brownmillerite-type In2Sr2O5; py-sc-fermi, on r2SCAN+rVV10's energies with HSE06's band edges (remark: for the dopant alone); log10 of the free electrons per cm³ at 300 K 7.8; Fermi level at 300 K, below the conduction-band bottom 0.65 eV